Simulation summary

germanium(IV) oxide (Pccn), biaxially strained by +1.5% in the (001) plane by DFT-r2SCAN → mean electron effective mass 0.39 m_e
Sc₃GaO₆ (R3), +3% (112̄0) biaxial strain, out-of-plane dimension fixed by vdW-DF (remark: doubtful) → mean electron effective mass 1.71 m_e
ZnGeO₂ (Cmc2₁), lattice parameters set to SnGeO₂ values by rev-vdW-DF2 → mean electron effective mass 0.75 m_e
CdSnSi₂O₆ (C2/c), +2.4% (001) biaxial strain, out-of-plane dimension fixed by DFT-PBEsol → mean electron effective mass 1.85 m_e
LuAl₃O₆ (R3), biaxially strained by +0.75% in the (112̄0) plane by PBE+D3 → mean electron effective mass 0.36 m_e
scandium orthoniobate (Cmmm) by DFT-PBE → mean electron effective mass 0.86 m_e
MgCd4ZnS6 (P3m1), +2.4% biaxial strain in the (10-10) plane by DFT-PBEsol → mean electron effective mass 0.15 m_e
titanium orthosilicate (P4̄2₁m) by DFT-PBEsol → mean electron effective mass 2.08 m_e
bismuth selenide chloride (Pnma), [010], [001] shear strain component = +3.38% by GLLB-SC → mean electron effective mass 0.39 m_e
Ga₂Al₃P₃As₂ (Cm), -4.5% (100) biaxial strain, out-of-plane dimension fixed by DFT (LDA) → mean electron effective mass 0.32 m_e
β-trisilicon tetranitride by DFT-PBEsol → mean electron effective mass 0.50 m_e; vs experiment: Si3N4 (amorphous): electron mass = 0.5 m_e (film, approximate value)
wurtzite magnesium monoxide, [11̄00], [0001] shear strain component = +5.4% by DFT-PBE → mean electron effective mass 0.34 m_e